Simulation summary

- third transition state for cleavage of the Si–O bond in the SiO2 cluster model SiF3-OSi(OH)3 by HF2⁻ in aqueous solution, 1 further explicit water, etchant at 1 mol/L, associative path; at this point: H transfer: B3LYP-D4/C-PCM Si-O distance (bond to the leaving group) 1.761 Å, magnitude of the imaginary frequency 182 cm-1
- hydroxylated bixbyite Y2O3(111), with 3.1 bridging OH per nm², reaction O-H* + InMe3 → O-InMe2* + CH4 (first ligand exchange), 1.94 nm² cell: r2SCAN+rVV10 zero-point correction to the activation barrier (from the adsorbed state) -0.13 eV, zero-point correction to the transition-state energy (relative to the separated reactants) -0.11 eV, zero-point correction to the adsorption energy before reaction 0.01 eV, zero-point correction to the reaction energy (from the separated reactants to the separated products) -0.03 eV
- quartz (silicon dioxide) [P3_221, trigonal], P–Sn complex (P_{Si}–Sn_{Si}), charge 0, spin 1/2, about C1 symmetry, nucleus: O with 1 Si at 1.59 Å and 1 Sn at 1.97 Å, 1.97 Å from the atom with the most spin: HSE06 principal ¹⁷O hyperfine value (smallest in size) -48.5 MHz, principal ¹⁷O hyperfine value (middle in size) -48.6 MHz, principal ¹⁷O hyperfine value (largest in size) -61.4 MHz, core-polarization part of the isotropic ¹⁷O hyperfine coupling 2.15 MHz
- subsurface O_i below the stepped Rh(211) surface, O coverage of 1.4 atoms/nm², most favorable site at most 2.15 Å beneath the surface: r2SCAN+rVV10 on rescaled rev-vdW-DF2 geometries (remark: the same calculation in rev-vdW-DF2 missed its lab check on pure metals; the slab may have a lower magnetic state) absorption energy (O taken from gaseous H2O minus H2, negative if exothermic) 2.34 eV, energy relative to O on the surface 2.37 eV
- the reaction Ni(CH2CHCH2)2* → Ni(CH2CHCH2)(CH2CCH2)* + H* on Si-terminated NiSi2(111) precovered with 5.2 CH3 per nm², 1.15 nm² cell: r2SCAN+rVV10//rev-vdW-DF2 (remark: the same calculation in rev-vdW-DF2 missed its lab check on clean surfaces' barriers; the surface itself rearranges) activation barrier from the adsorbed reactant 1.72 eV, energy of the transition state relative to the gas-phase reactant -0.19 eV
- unsupported 6-cation-layer (010) slab cleaved from ferroelectric o-Hf0.5Zr0.5O2 (Pca21), P ∥ c, alternating Hf/Zr planes, unpassivated: HSE06 on r2SCAN+rVV10 geometries (remark: not checked against measurements; it may have no barrier to the lower form; only metastable) surface energy (mean of both faces) 1.8 J/m2, energy relative to the bulk monoclinic (P21/c) phase 571.8 meV per cation, magnitude of the difference between its faces' vacuum levels 0.00 eV
- amorphous phase of In-Ga-Zn-O with 3:2:1 cation stoichiometry, In atom (bonded to 5 O at 2.07 to 2.28 Å), defect-free, melt-quenched sample 6: LAK on r2SCAN geometries (remark: such values missed their lab check, which had only other elements; a learned potential made the glass) quadrupole coupling C_Q of ¹¹⁵In -211 MHz
- F adatom on F-precovered (12.1 per nm²), Si-terminated tetragonal WSi2(112), 1.24 nm² surface supercell: rev-vdW-DF2 (remark: the surface itself rearranges; the layer has a lower arrangement that the search missed; the search may have missed a lower arrangement of the layer; may include a further rebuilding of the surface) net Bader charge on the adsorbate -0.83 e, work function change on adsorption 0.16 eV, highest harmonic wavenumber of the adsorbate 654 cm-1
- TaSi2 [P6222]: r2SCAN (remark: not checked against measurements) bulk ballistic conductance per area at 300 K (along [11-2-3]) 0.375 ×10¹⁵ S/m²
- clean (101) face of TiO2 in the anatase structure, C atom (bonded to H and 2 C; one of 5 alike) of intact adsorbed aniline, adsorbed at a surface density of 0.86 × 10¹⁴ per cm²: r2SCAN+rVV10 bond length C-H 1.08 Å, bond length C-C 1.39 Å, height above the adsorbate-free surface's top heavy atom 2.6 Å
- formation of SiH2CH3* and H* from SiH3CH3* on the Co/Si-terminated CoSi(100) slab with CH3 preadsorbed at a surface density of 6.8 nm⁻², 1.17 nm² surface supercell: harmonic transition-state theory on RPBE//rev-vdW-DF2 (remark: the layer rearranges into a higher form than its reference, and a lower one may exist; any barrier to entering the layer is left out) log10 of the reaction probability per collision from the gas (300 °C, if the layer doesn't block it) -11.4
- ferroelectric orthorhombic hafnium dioxide, Sr–H complex (Sr_{Hf}–H_{i}), charge 0, spin 1/2, about C1 symmetry, nucleus: Hf with 7 O at 2.01 to 2.26 Å, 2.08 Å from the atom with the most spin: HSE06 (remark: this charge is never the stable one; the electron may be partly the host's own) net spin on the atom (in its Voronoi cell) -0.013 electrons, net s spin on the atom (in its PAW sphere) -0.001 electrons, net p spin on the atom (in its PAW sphere) -0.001 electrons, net d spin on the atom (in its PAW sphere) -0.013 electrons
- cobalt disilicide [Fm-3m, cubic], vacancies created by randomly removing Si atoms, 18% of Si sites or 12.1 defects per 100 total sites, initial magnetic moments parallel, no phonons, isotropic average: PBEsol + Kubo-Greenwood (remark: the true value may be far higher, owing to localization; the lattice partly rebuilt itself on relaxing; a cell changed shape, which a film might not allow; not fully relaxed) residual resistivity of one spin channel alone (spin parallel to the starting moments) 530 μΩ cm, residual resistivity of one spin channel alone (spin antiparallel to the starting moments) 530 μΩ cm
- amorphous InGaZnO4 quenched at 3 K/ps, O atom (bonded to 2 In and 1 Ga; 3.76 Å from the defect) at an O vacancy with one H 2.2 Å away (charge -1; as H on metal; the missing O was bonded to 2 Ga and 1 Zn; the metals nearest to the vacant site are Ga at 1.6 Å, Ga at 1.6 Å, Zn at 2.1 Å, Ga at 3.2 Å and Zn at 3.4 Å): LAK on r2SCAN geometries (remark: such values missed their lab check; a learned potential made the glass; metals trap two of the electrons, and in HSE06 such forms are almost never as stable as charge +1) quadrupole coupling C_Q of ¹⁷O 4.99 MHz
- initially bare Si0.5Ge0.5(100), with buckled dimers (p(2×2)), after adsorbing 3.3 H per nm², removal of one surface atom as SiH4(g), 1.23 nm² cell: r2SCAN+rVV10 (remark: not checked against measurements; an upper bound; one random arrangement of the alloy) removal energy (at the easiest site found, with any ligands taken from the surface) 4.74 eV
- reaction Al(N(CH3)2)2(MeCp)* → Al(N(CH3)2)(MeCp)* + N(CH3)2* on Al-terminated D023-ZrAl3(110): rev-vdW-DF2 (remark: this method puts whole depositions too far uphill) reaction energy (each species adsorbed separately) -0.66 eV
- Ti at the Σ13 (510)[001] symmetric tilt grain boundary in fcc Al, one solute per 1.22 nm² of boundary area: PBEsol (remark: the same calculation in r2SCAN missed its lab check; may depend on the cell's size) segregation energy from a substitutional site in bulk Al (negative if bound) (most stable site) -0.13 eV
- elementary step Hf(NH)Cl3* + H* → Hf(NH)Cl2* + HCl* on Hf/N-terminated HfN(100): r2SCAN+rVV10//rev-vdW-DF2 (remark: the same calculation in rev-vdW-DF2 missed its lab check; freeing the products takes more than this barrier; the path's real top is probably higher; only an estimate, as no saddle converged; a reactant or product has no intact minimum) activation barrier from the separately adsorbed reactants 3.49 eV
- 2 × 1 H-covered (001) surface of cubic 3C-SiC, neutral O atom on C's site, surface cell area 1.52 nm²: HSE06-D3(BJ)//r2SCAN+rVV10 (remark: r2SCAN+rVV10 missed its lab check; includes a rearrangement of the surface) segregation energy from the eighth atomic layer to the second atomic layer (negative if favourable) -0.85 eV, segregation energy from the eighth atomic layer to the fourth atomic layer (between the dimer rows) (negative if favourable) 0.13 eV, segregation energy from the eighth atomic layer to the fourth atomic layer (under a dimer row) (negative if favourable) 0.25 eV, segregation energy from the eighth atomic layer to the sixth atomic layer (negative if favourable) 0.01 eV
- bare C54-TiSi2(001), Cl atom (in Cl2Sn; bonded to Sn, and to Ti of the surface; one of 2 alike) of reacted SnCl4 (split into Cl2Sn (on Si and Ti) and 2 × Cl (on Ti)), coverage 0.64 per nm²: PBEsol ΔSCF on r2SCAN+rVV10 geometries (remark: its lab check passed, but had no case like this; the thin slab distorts; the surface is metastable, as it has a lower form; other products may be lower) core-level Cl 2p3/2 binding energy (from the Fermi level, calibrated to one measured line) 198.51 eV
- hexagonal lanthanum(III) oxide, Cu atom occupying a La lattice site, net spin moment: 1 μB for charge +1, 0 μB for charge 0: HISS (remark: it has rearranged away from the named sites; the same atoms are lower as another defect; the host also self-traps holes; from an extrapolated curve; such barriers missed their lab check, and real ones can be far lower) classical capture barrier from the configuration-coordinate curves (hole capture at charge 0) 0.00 eV
- TiN(111), with a full layer of NH in the places of the next N, surface Ti atom (bonded to 3 N, and to 3 O of the adsorbate; 1.0 Å above the adsorbate-free surface's top heavy atom) beside intact adsorbed O3, coverage 1.08 per nm²: r2SCAN on r2SCAN+rVV10 geometries (remark: an idealized termination; at best metastable, as a reacted form is lower; a bond of the surface opens) Bader charge of Ti (ground state) 2.12 e, Bader charge of Ti (with the core hole, counting its charge) 1.79 e
- reaction Al(CH3CH(CH2)CH3)3* → Al(CH3CH(CH2)CH3)2* + CH3CH(CH2)CH3* on Al/Ni-terminated NiAl(110) precovered with 1.2 iPr-dad per nm², 1.64 nm² cell, iPr-dad: 1,4-diisopropyl-1,4-diazabutadiene: harmonic transition-state theory on optB88-vdW//rev-vdW-DF2 (remark: the same calculation in rev-vdW-DF2 missed its lab check on clean surfaces' barriers; may be too fast, as any rise to the separated fragments isn't counted) log10 of the forward rate constant in s⁻¹ (200 °C) 7.3, log10 of the forward rate constant in s⁻¹ (300 °C) 7.9, log10 of the forward rate constant in s⁻¹ (400 °C) 8.3
- oxygen vacancy with an added hydrogen atom near the interface of orthorhombic Hf0.5Zr0.5O2(100) deposited on amorphous Al2O3, 0.7 Å from interface 1 on the amorphous Al2O3 side: TASK (remark: one site in one model; shallow levels aren't counted; the passivant doesn't stay bonded at the defect; its depth differs with its charge) stable charge with the Fermi level at the VBM of orthorhombic Hf0.5Zr0.5O2 3 e, stable charge with the Fermi level at the CBM of orthorhombic Hf0.5Zr0.5O2 1 e